Calculated properties

1. LiBa4CuO4(CO3)2 in I-42m: r²SCAN EFG tensor eigenvalue Vzz for Li 0.088 ×10²¹ V/m², asymmetry parameter of the electric field gradient at Li 0.00, magnitude of CQ(Li) 0.085 MHz, position of the highest-frequency peak in the lithium NQR spectrum 0.042 MHz, EFG tensor eigenvalue Vzz for Ba 3.69 ×10²¹ V/m², asymmetry parameter of the electric field gradient at Ba 0.23
2. cubic SrPdAg4 in F-43m: r²SCAN electron occupation of the 4d subshell per palladium atom 9.7, palladium 4d band centre (filled states only, Fermi level at zero) -1.80 eV, electron occupation of the 4d subshell per silver atom 9.9, silver 4d band centre (filled states only, Fermi level at zero) -4.96 eV
3. triclinic C14H28Co3N6O20P4 in P-1: r2SCAN+rVV10 electron occupation of the 2p subshell per nitrogen atom 3.1, VBM-referenced center of mass of the occupied N 2p partial DOS -8.02 eV, electron occupation of the 1s subshell per hydrogen atom 0.5, VBM-referenced center of mass of the occupied H 1s partial DOS -8.18 eV, electron occupation of the 3d subshell per cobalt atom 7.2, VBM-referenced center of mass of the occupied Co 3d partial DOS -1.98 eV
4. rhombohedral ZnIn2Ga in R3m: r²SCAN electron occupation of the 3d subshell per zinc atom 9.9, zinc 3d band centre (filled states only, Fermi level at zero) -7.79 eV, electron occupation of the 5s subshell per indium atom 1.3, indium 5s band centre (filled states only, Fermi level at zero) -4.80 eV, electron occupation of the 5p subshell per indium atom 1.8, indium 5p band centre (filled states only, Fermi level at zero) -3.63 eV
5. cubic La3AlC in Pm-3m: r²SCAN CIELAB lightness L* 77, a* value 4, colour coordinate b* 4, CIE 1976 a,b chroma 6
6. hexagonal LaYRh4Sn2 in P-6m2: r²SCAN absorption cross section per unit volume of a small sphere in water from 400 to 700 nm 19 μm²/μm³, absorption cross section per unit volume of a small sphere in water from 700 to 1350 nm 5.6 μm²/μm³
7. orthorhombic LaIn6Bi in Cmmm: r²SCAN electron occupation of the 5p subshell per indium atom 1.7, indium 5p band centre (filled states only, Fermi level at zero) -3.02 eV, electron occupation of the 6s subshell per bismuth atom 1.7, bismuth 6s band centre (filled states only, Fermi level at zero) -10.83 eV, electron occupation of the 6p subshell per bismuth atom 3.1, bismuth 6p band centre (filled states only, Fermi level at zero) -2.96 eV
8. tetragonal Ag3Au4In in I4/mmm: r²SCAN unscreened Drude plasma frequency ħω_p 7.53 eV, minimum principal-axis bare plasma energy ħω_p,min 6.47 eV, −Re(ε)/Im(ε) at a wavelength of 633 nm 2.4, αs (opaque sample) 17 %, visible light transmittance of a 10 nm film 42 %, width of the energy range where the principal components of Re ε differ in sign 0.00 eV